InGa2AlS6 (R3) / SevenNet-l3i5 (machine-learned potential) / elastic stiffness constant C$_{44}$: 8.26 GPa / ν$_{VRH}$: 0.399 / polycrystalline longitudinal elastic wave velocity v$_l$: 4.863 km/s / polycrystalline transverse sound velocity: 1.991 km/s / elastic Debye temperature θ$_D$: 249.2 K